formula, symmetry, method, d ln M/d ln V, K [GPa], measured
GdMgPd, "P-62m, No. 189", r2SCAN, 0.04, 73.4, -
ThCr2Si2-type SrCo2P2, "I4/mmm, No. 139", r2SCAN, 0.49, 89.7, -
TiFeCo2, "Fm-3m, No. 225", r2SCAN, 0.74, 179, -
Pt2NiIn, I4/mmm, r2SCAN, 1.12, 194, -
YbNi, Pnma, r2SCAN, -0.91, 62.1, -
Ni3Pt4, "R3, No. 146", r2SCAN, 0.53, 217, -
ZrZnAl, "Imma, No. 74", r2SCAN, 1.86, 117, -
ordered La2AgIn0.5Al0.5, "R-3m, No. 166", r2SCAN, -3.31, 50.2, -
Cu3FeS4, I-42m, r2SCAN, 0.91, 85.4, -
Ti2FeCoSb2, P-4m2, r2SCAN, 3.05, 129, -
V4WRu5, P4/mmm, r2SCAN, 4.17, 270, -
Y3Ir2Au, P4/mmm, r2SCAN, 2.26, 118, -
Ni8Zn2Sn, "C2/m, No. 12", r2SCAN, 4.72, 182, -
BaCuVS3, "Cmcm, No. 63", r2SCAN, 0.48, 69.1, -
MnCu4Zn3, "R-3m, No. 166", r2SCAN, 0.39, 127, -
Ni3AgO, "Pm-3m, No. 221", r2SCAN, 4.60, 155, -
Ag3ZrF8, Pm-3m, r2SCAN, 0.06, 91.9, -
MgCrAu6, "P4/mmm, No. 123", r2SCAN, 0.06, 132, -
Ti5Rh6In, P2/m, r2SCAN, 1.83, 196, -
AlCr2S4, "Fd-3m, No. 227", r2SCAN, 0.57, 90.1, -
Ca2PdScO6, "P2_1/c, No. 14", r2SCAN, 0.13, 162, -
Ti3AsTe3, "P6_3/m, No. 176", r²SCAN+rVV10, 0.78, 52.2, -
Mn2FeSn3, "Cmmm, No. 65", r2SCAN, 1.22, 49.2, -
Co3Si4, "C2/m, No. 12", r2SCAN, 5.18, 171, -
La3Rh, "Cmcm, No. 63", r2SCAN, 3.10, 26.8, -
VMn2Al5, "I4/mmm, No. 139", r2SCAN, 2.15, 109, -
Nb5V, "C2/m, No. 12", r2SCAN, 3.35, 161, -
Sc5Sn, "Cmmm, No. 65", r2SCAN, 0.65, 64.6, -
Sc3Co2Ge3, "Cmcm, No. 63", r2SCAN, 2.18, 115, -
VCrAlC, "P-6m2, No. 187", r2SCAN, 2.45, 168, "VCrAlC (MAX 211, P63/mmc): bulk modulus 219 GPa (anvil cell compression)"
ZrCr2, "I4_1/amd, No. 141", r2SCAN, 1.87, 83.9, "ZrCr2 (C15, Fd-3m): bulk modulus 162 GPa"
CaScBi, "P4/nmm, No. 129", r²SCAN+rVV10, 1.16, 47.2, -